Simulation summary

At the HSE06 level, ordered Cd0.5Zn0.5S [Cm, no. 8] shows a calculated energy gap of 2.55 eV. According to HSE06, ordered K0.2Na0.8F [C2/m, no. 12] has a calculated energy gap of 8.41 eV. At the HSE06 level, CsTlI4 [P21/c, no. 14] shows a calculated energy gap of 1.98 eV. According to HSE06, Sr2YMoO6 [C2/m, no. 12] has a calculated energy gap of 1.50 eV. According to GW (G0W0 from r2SCAN), ordered Ga0.5Al0.5Sb [I-42d, no. 122] has a calculated energy gap of 1.55 eV. At the HSE06 level, Sc2(HPO3)3 [P63/m, no. 176] shows a calculated energy gap of 6.77 eV. At the HSE06 level, Cs3Dy2US6 [C2/m, no. 12] (remark: 4f levels left out) shows a calculated energy gap of 0.75 eV. At the HSE06 level, AgScS2 [R3m, no. 160] shows a calculated energy gap of 2.42 eV. According to r2SCAN, Mg3MnPd4 [P4/mmm, no. 123] has a calculated energy gap of 0.00 eV. According to HSE06, PmCuPBr [R-3m, no. 166] (remark: 4f levels left out) has a calculated energy gap of 1.26 eV. At the HSE06 level, K6GaAs3 [P21/m] shows a calculated energy gap of 1.00 eV. According to HSE06, Cs3Pu3SbS8 [R-3m, no. 166] has a calculated energy gap of 0.00 eV. According to r2SCAN+rVV10, Cs4ZrTe4 [P42/nmc, no. 137] has a calculated energy gap of 2.54 eV. At the r2SCAN level, RbBiIF3 [C2/m, no. 12] shows a calculated energy gap of 3.51 eV. According to HSE06, Ba2PbYbO6 [P-1, no. 2] (remark: HSE06 closes the semilocal gap, though in our runs on magnetic salts it nearly always widened so narrow a gap, so its electrons may have settled in another state) has a calculated energy gap of 0.00 eV. According to r2SCAN+rVV10, NaRhBr4 [C2/m, no. 12] has a calculated energy gap of 0.96 eV.